DFT results

Sr2ErPt4Si3 in P-4m2 by PET-OMat-S (machine-learned potential) -> energy of formation -0.94 eV/atom
In<sub>6</sub>AlPSb<sub>6</sub> in Imm2 by r2SCAN+D4 (remark: doubtful: it includes the strain energy of another functional's geometry) -> energy of formation -0.23 eV/atom
Zn<sub>5</sub>In<sub>2</sub>S<sub>8</sub> in I-4m2 by hybrid DFT (HSE06) -> energy of formation -0.83 eV/atom
Ca<sub>2</sub>Ir<sub>4</sub>InGe<sub>3</sub> in P-4m2 by DFT (r2SCAN) -> energy of formation -0.62 eV/atom
Mo<sub>3</sub>Cr<sub>2</sub>C<sub>2</sub>N<sub>3</sub> in I4mm by DFT-PBEsol -> energy of formation -0.21 eV/atom
YNiAl<sub>4</sub>Ga<sub>2</sub> in R-3m by DFT-PBEsol -> energy of formation -0.37 eV/atom
BaSF<sub>6</sub> in C2 by DFT (r2SCAN) (remark: doubtful: it includes the strain energy of another functional's geometry) -> energy of formation -2.54 eV/atom
Ba<sub>3</sub>CaRu<sub>2</sub>Se<sub>9</sub> in P-3m1 by MACE-MPA-0 (machine-learned potential) -> energy of formation -0.94 eV/atom
Fe2Te3O12 in P21/c by DFT (r2SCAN) (remark: not the ground state) -> energy of formation -0.99 eV/atom
TiZrCoSi<sub>2</sub> in C2/m by MS-PBEl (remark: doubtful: it includes the strain energy of another functional's geometry) -> energy of formation -0.81 eV/atom
Pb2MoO4 in I4/mmm by DFT (LDA) (remark: doubtful: it includes the strain energy of another functional's geometry) -> energy of formation -1.72 eV/atom
NbPd2Au in R-3m by LAK (remark: doubtful: it includes the strain energy of another functional's geometry) -> energy of formation -0.10 eV/atom